Calculated properties

transition-state theory on rev-vdW-DF2//r2SCAN+rVV10 gives the reaction O-H* + Ru(EtCp)(dmpd) → O-Ru(EtCp)* + Hdmpd (Ru(EtCp)(dmpd) = (2,4-dimethylpentadienyl)(ethylcyclopentadienyl)ruthenium) at a full inhibitor layer of (dimethylamino)trimethylsilane (bound by SiMe3(NMe2) + H* → SiC3H9* + C2H7N; 2.8 per nm²), less one molecule per cell, on amorphous SiO2 with 4.1 OH per nm² (1.45 nm² cell, gas at 10 Pa) (remark: not checked against measurements; from a constrained structure, not a true saddle; one patch of a glass that a learned potential made; the slab has a lower form; the top may be a constrained point on the way into the layer; with estimated vibrations) an Arrhenius parameter Ea for the rate constant from the adsorbed state at 250 °C of 1.87 eV, a log k (base 10, k in s⁻¹) for the surface reaction from the adsorbed state at 250 °C of -4.6, a common logarithm of the rate coefficient for the reverse process (per second) at 250 °C of 4.1 and a log10 of the reactive sticking coefficient at 250 °C of -17.8.

transition-state theory on optB88-vdW//r2SCAN+rVV10 predicts that the reaction [C4H9S]* + MoCl5 → Cl* + [C4H9S]MoCl4 at a full inhibitor layer of butanethiol (bound by BuSH + OH* → C4H9S* + H2O; 4.1 per nm²), less one molecule per cell, on a-MoO3 with 4.1 OH/nm² (Mo native oxide model) (1.46 nm² slab cell, gas phase at 10 Pa) (remark: not checked against measurements; a structure isn't fully relaxed; one patch of a glass that a learned potential made; other bonds change too; with estimated vibrations) has a log10 of the net rate per site in s⁻¹ at 250 °C, for this reaction in the absence of competing ones of 1.4, a log10 of the net rate per site in s⁻¹ at 400 °C, for this reaction in the absence of competing ones of 1.6 and a log10 of the net rate per site in s⁻¹ at 550 °C, for this reaction in the absence of competing ones of 1.3.

r2SCAN+rVV10 gives a single Mo adatom on two layers of pseudomorphic Cu on Ir(111) (remark: not checked against measurements; the adatom is metastable, as it's lower once it enters or rearranges the surface; functionals disagree on its spin; the added element's arrangement is assumed) a minimum activation energy for surface diffusion by hopping of 0.046 eV.

r2SCAN + a Boltzmann size-effect model gives β-MoB [Cmcm] ((100) top surface, current in that plane and perpendicular to [001], single crystal with fully diffuse surfaces) (remark: not checked against measurements; its bulk resistivity comes from a calculation that missed its lab check) a 295 K resistivity of a square nanowire, 5 nm × 5 nm cross-section of 29.3 μΩ-cm, a 295 K resistivity of a square nanowire, 10 nm × 10 nm cross-section of 20.5 μΩ-cm and a 295 K resistivity of a square nanowire, 20 nm × 20 nm cross-section of 16.2 μΩ-cm.

scalar-relativistic r2SCAN predicts that the K + Pt system (two neutral atoms in free space) (most stable electronic state found) has a highest occupied molecular orbital energy at a separation of 0.3 Å of -4.41 eV, a highest occupied molecular orbital energy at a separation of 0.35 Å of -4.19 eV, a highest occupied molecular orbital energy at a separation of 0.4 Å of -3.87 eV, a highest occupied molecular orbital energy at a separation of 0.45 Å of -2.69 eV, a highest occupied molecular orbital energy at a separation of 0.5 Å of -2.08 eV and a highest occupied molecular orbital energy at a separation of 0.6 Å of -1.92 eV.

ωB97M-V/C-PCM//B3LYP-D4 with no outer waters gives the aqueous complexation reaction [Fe(H2O)6]³⁺ + C6H4NO2⁻ = [Fe(C6H4NO2)(H2O)4]²⁺ + 2 H2O (ligand, in any protonation state: picolinate) (remark: the same calculation in ωB97M-V/SMD missed its lab check) a log K for binding at 25 °C of 28.2.

r2SCAN+rVV10//rev-vdW-DF2 gives CCCC* → 2 C2* on Al-terminated Al3Ta(110) (remark: not checked against measurements) a surface reaction energy ΔE, each adsorbate in its own cell of 0.36 eV.

scalar-relativistic ωB97M-V predicts that the Ca + Br system (two neutral atoms in free space) (lowest potential curve found, separated-atom asymptote set to zero) (remark: not checked against measurements) has an interatomic potential energy U(r) at r = 2 Å of -0.503 eV and an interatomic potential energy U(r) at r = 2.2 Å of -2.581 eV.

HSE06 on r2SCAN geometries predicts that an O atom (bonded to 1 In, 2 Ga and 1 Zn; 3.91 Å from the defect) at an O vacancy (charge 0; the missing O was bonded to 2 In and 1 Zn; nearest metals In at 1.6 Å, In at 1.9 Å, Zn at 3.4 Å, Zn at 3.4 Å and Zn at 3.5 Å) in amorphous InGaZnO4 with a low mass density of 5.53 g cm⁻³ (remark: such values missed their lab check; a learned potential made the glass) has a C_Q (e²qQ/h) of ¹⁷O of 3.78 MHz.

r2SCAN+rVV10 gives an O vacancy near the interface of amorphous Al2O3 on bixbyite In2O3(001) (0.1 Å into the bixbyite In2O3 from interface 2, total charge 0, reaction: the O vacancy + H2 → 2 H on its cations) (remark: one path at one site in one model; may include a change elsewhere in the stack; more than one step, with one saddle converged; not checked against measurements) an ETS − EIS of 0.89 eV and a barrier height for the reverse reaction of 1.63 eV.

PBEsol on r2SCAN+rVV10 geometries gives a nonpolar o-phase (Pbcn) ZrO2 (100) film with 6 layers of metal ions and vacuum on both sides (pristine surface, indexed using lattice parameters 5.0, 5.6 and 5.2 Å) (remark: not checked against measurements) an E_rel of the parent crystal (reference: bulk monoclinic P21/c) of 159.5 meV per cation.

CCSD(T)//ωB97X-D3(BJ) gives F-atom loss on electron ionization of gaseous SnF(OH)3 (products: Sn(OH)3⁺ + F + 2 e⁻) (remark: not checked against measurements) a thermochemical threshold at 0 K of 12.95 eV.

HSE gives Cl on O's site in amorphous In-Zn oxide (In:Zn = 1:3) (at an O site originally bonded to Zn at 1.92 Å, Zn at 1.96 Å, Zn at 1.99 Å, Zn at 2.02 Å, Fermi level at the conduction band minimum, against ½Cl2 and ½O2) (remark: a learned potential made the glass; not checked against measurements; one site in one model; includes a lasting rearrangement of the glass) an E_f (q = +1) of 0.53 eV.

r2SCAN ΔSCF on r2SCAN+rVV10 geometries gives a surface N atom (bonded to 2 Si, and to Hf of the adsorbate; 1.5 Å below the adsorbate-free surface's top heavy atom) beside the adsorbed product of the step Hf-N-H* + AlMe3 → Hf-N-AlMe2* + CH4 (earlier: HfCl4 binds at N-H and loses Cl as HCl, then NH3 replaces the grafted group's Cl with NH2, releasing HCl (three times)) on (0001) face of beta-Si3N4 bearing 6.0 NH2 and 6.0 NH species per square nanometre (θ = 0.67 nm⁻²) (remark: its lab check passed, but had no case like this; the product may have lower forms) a N 1s binding energy (referenced to the vacuum level of the adsorbate-free surface, calibrated to one measured line) of 399.41 eV, a N 1s chemical shift referenced to the substrate's own N 1s line of -1.01 eV, an initial-state component of the N 1s binding energy shift with respect to the substrate line of -0.92 eV and a N 1s core-level shift from the substrate line (final-state part only) of -0.09 eV.

RPBE ΔSCF on r2SCAN+rVV10 geometries gives a surface Ru atom (bonded to 9 Ru, and to O of the adsorbate; level with the adsorbate-free surface's top heavy atom) beside intact adsorbed MeCHO on pristine Ru(0001) (θ = 0.99 nm⁻²) (remark: at best metastable, as a reacted form is lower) an EB(Ru 3d5/2) (EF = 0, calibrated to one experimental line) of 279.82 eV and a Ru 3d5/2 chemical shift referenced to the substrate's own Ru 3d5/2 line of -0.17 eV.

PBEsol + non-self-consistent spin-orbit coupling gives a freestanding [100]-oriented nanowire, 1.48 nm in diameter, of platinum (Pt) [Fm-3m, #225] (45 atoms/cell) a g(EF), electronic density of states per atom at the Fermi level of 1.88 states/(eV atom).

HSE06//r2SCAN+rVV10 predicts that the reaction OH(surface) + HBr(g) → Br(surface) + H2O(g) on hydroxylated anatase TiO2 (001) slab, 4.7 terminal OH per nm², 4.7 OH per nm² replaced by Br (surface unit cell of 1.28 nm²) (remark: not checked against measurements) has a mean differential reaction energy over the range from zero to this coverage of 0.03 eV and a ΔEr averaged over the coverage interval starting at 3.1 nm⁻² and ending at this coverage of 0.06 eV.

HSE06-D3(BJ) on r2SCAN+rVV10 geometries gives an antiparallel Bi2Se3/InSe heterobilayer with AbbA AcBaC stacking (Bi2Se3 on top) (sites labeled bottom to top, uppercase for anions and lowercase for cations, strained to the same lattice parameter) (remark: not checked against measurements; rough at this method's coarser settings) a potential step (top vacuum minus bottom vacuum) of -36.0 mV.

transition-state theory on rev-vdW-DF2//r2SCAN+rVV10 predicts that the reaction Hf(NEtMe)4 → C12H31HfN4* + H* (by C-H scission; Hf(NEtMe)4 = tetrakis(ethylmethylamido)hafnium) at a full inhibitor layer of butanethiol (bound by BuSH → C4H9* + S* + ½ H2; 2.7 per nm²), less one molecule per cell, on bare W(110) (1.48 nm² cell, gas at 10 Pa) (remark: not checked against measurements; a product has no bond to the surface, and might desorb; assumes that the H is carried off; with estimated vibrations) has a log10 of the net rate per site in s⁻¹ at 150 °C, for this reaction in the absence of competing ones of 1.3, a log10 of the net rate per site in s⁻¹ at 250 °C, for this reaction in the absence of competing ones of -0.3 and a log10 of the net rate per site in s⁻¹ at 350 °C, for this reaction in the absence of competing ones of -1.4.

r2SCAN with half a core hole predicts that an O atom (of a hydroxyl; neighbours In at 2.16 Å (which has 6 O), In at 2.31 Å (6 O); H at 0.969 Å; 0.97 Å from the defect) at interstitial H (charge +1; as a hydroxyl; nearest metals In at 2.6 Å, In at 2.7 Å, Zn at 2.7 Å, Zn at 2.8 Å and Zn at 3.0 Å) in amorphous 2:1:2 indium-gallium-zinc oxide (1 eV smearing, energy calibration from the experimental ZnO peak position) (remark: not checked against measurements; a learned potential made the glass) has an O K-edge σ_abs at peak 1 of 3 of 1.19 Mb, an O K-edge XAS peak cross-section (peak 2 of 3) of 1.00 Mb and a peak absorption cross section σ_peak at the oxygen K edge (3rd peak out of 3) of 0.80 Mb.

rev-vdW-DF2 gives scission of surface-bound Mo(CO)(NO) into surface-bound Mo(NO) and CO on Mo(321) (remark: this method puts whole depositions too far uphill; a ligand is bound by another atom than usual) a surface reaction energy ΔE, each adsorbate in its own cell of 0.36 eV.

r2SCAN+rVV10 gives In/Nb co-doped orthorhombic Pbcn HfO2 with 12.5% In and 12.5% Nb on the cation sites (0 GPa, Hf24In4Nb4O64 quasirandom supercell, single configuration) an average effective coordination number of O of 2.8 and a mean O bond length of 2.069 Å.

r²SCAN predicts that an extra Tl atom in organosilicate glass (SiCOH) with CH2 as a quarter of its bridges (charge 0, mean over cells' lowest sites) (remark: not checked against measurements; the glass is a bond-switching model) has a heat of solution relative to bulk Tl of 1.67 eV and a solution energy with a gas-phase Tl atom as reference of -0.41 eV.

PBE0-D3(BJ)//ωB97X-D3(BJ) predicts that the reactant complex of the gas-phase protolysis InCl3 + CH3OH → In(CH3O)Cl2 + HCl (singlet) (remark: not checked against measurements) has a H_rel (298 K, separated reactants as zero) of -86.4 kJ/mol.